First-principles data

formula & system & theory & remark & energy relative to the polar Pca21 phase [meV per formula unit] \\
\hline
monoclinic (P21/c) Hf0.5Zr0.5O2 with Mg on 6.25% of the cation sites and Ta on 12.5% of the cation sites & stress-free, one quasi-random Hf13Zr13Ta4Mg2O64 cell & r²SCAN & not checked against measurements & -67.0 \\
(Mg, Ta) co-doped monoclinic HfO$_2$ (P21/c) with 6.25% Mg and 12.5% Ta on the cation sites & cell and ions relaxed to zero stress, single Hf$_{26}$Ta$_4$Mg$_2$O$_{64}$ SQS cell & LDA & not checked against measurements & -61.7 \\
Sc-W co-doped Pbcn HfO$_2$ (6.25 cat.% Sc, 3.12 cat.% W) & cell and ions relaxed to zero stress, single Hf$_{29}$Sc$_2$WO$_{64}$ SQS cell & r²SCAN+rVV10 & not checked against measurements & 53.4 \\
tetragonal (P42/nmc) HfO2 with Y on 6.25% of the cation sites and V on 6.25% of the cation sites & stress-free, one quasi-random Hf28Y2V2O64 cell & r²SCAN+rVV10 & this method missed its lab check; the tetragonal cell is distorted, and is tetragonal only on average & -10.8 \\
tetragonal (P42/nmc) HfO2 with La on 6.25% of the cation sites, compensating vacancies on 1.56% of the O sites and uncompensated vacancies on 3.12% of the O sites & stress-free, one quasi-random Hf30La2O61 cell & HSE06 on r²SCAN+rVV10 geometries & the same calculation in r2SCAN+rVV10 missed its lab check; the tetragonal cell is distorted, and is tetragonal only on average & 19.2 \\
antipolar Pbca phase of HfO$_2$ with Ca and Ta substituted on 3.12% and 6.25% of the cation sites, respectively & cell and ions relaxed to zero stress, single Hf$_{29}$Ta$_2$CaO$_{64}$ SQS cell & HSE06 on r²SCAN+rVV10 geometries & not checked against measurements & -13.3 \\
Hf$_{0.25}$Zr$_{0.75}$O$_2$ + 6.25 at.% Ca (cation basis), orthorhombic Pbca, antipolar, with 3.12% of O sites empty to balance the dopant charge & cell and ions relaxed to zero stress, single Zr$_{23}$Hf$_7$Ca$_2$O$_{62}$ SQS cell & GGA-PBEsol & not checked against measurements & -13.7 \\
antipolar Pbca phase of HfO$_2$ with Si and Sn substituted on 6.25% and 6.25% of the cation sites, respectively & cell and ions relaxed to zero stress, single Hf$_{28}$Si$_2$Sn$_2$O$_{64}$ SQS cell & HSE06 on r²SCAN+rVV10 geometries & not checked against measurements; the polar phase is strongly distorted & 41.3 \\